r2SCAN+rVV10 predicts that a periodic (001) heterostructure of alternating SrTiO3 and LaScO3 perovskite layers (alternating layers 1 and 1 cation planes thick, mechanically free) (remark: not checked against measurements) has a ΔE vs. 0.5 SrTiO3 (perovskite) + 0.5 LaScO3 (perovskite) of 92.9 meV per formula unit.